DFT results

At the hybrid DFT (HSE06) level, Si at the Hf position neighboring a native O interstitial in o-HfO2 (Pca21, orthorhombic) shows a binding energy E_b (energy cost of separating the pair) for Si_Hf[+1] + O_i[0] → (Si_Hf-O_i)[+1] of 1.20 eV, a binding energy E_b (energy cost of separating the pair) for Si_Hf[0] + O_i[0] → (Si_Hf-O_i)[0] of 0.97 eV and a binding energy E_b (energy cost of separating the pair) for Si_Hf[0] + O_i[−2] → (Si_Hf-O_i)[−2] of 1.03 eV.

According to hybrid DFT (HSE06), Mg at the Al position neighboring N at the O position in theta-Al2O3 has a binding energy E_b (energy cost of separating the pair) for E_F = E_v + E_g/2 of -0.92 eV, a binding energy E_b (energy cost of separating the pair) for n-type limit, E_F = E_c of -1.04 eV and a binding energy E_b (energy cost of separating the pair) for neutral defects of 1.06 eV.

At the PBE0 level, La at the Zr position neighboring Y at the Zr position in monoclinic ZrO2 (remark: the host may rearrange around La_Zr–Y_Zr(+2); the host may rearrange around La_Zr(+1); the host may rearrange around Y_Zr(+1)) shows a binding energy E_b (energy cost of separating the pair) for La_Zr[+1] + Y_Zr[+1] → (La_Zr-Y_Zr)[+2] of 1.00 eV.

According to DFT (r2SCAN), B on Si's site next to interstitial Mn in diamond cubic Si (Fd-3m) has a binding energy E_b (energy cost of separating the pair) for B_Si[−1] + Mn_i[+2] → (B_Si-Mn_i)[+1] of 0.97 eV and a binding energy E_b (energy cost of separating the pair) for B_Si[−1] + Mn_i[+1] → (B_Si-Mn_i)[0] of 0.64 eV.

According to PBE0, Mg at the Hf position neighboring W at the Hf position in ordered Hf0.5Zr0.5O2 (Pc, monoclinic) (atomically ordered alloy) (remark: the host may rearrange around Mg_Hf–W_Hf(+2); the host may rearrange around Mg_Hf(0)) has a binding energy E_b (energy cost of separating the pair) for Mg_Hf[0] + W_Hf[+2] → (Mg_Hf-W_Hf)[+2] of 0.38 eV.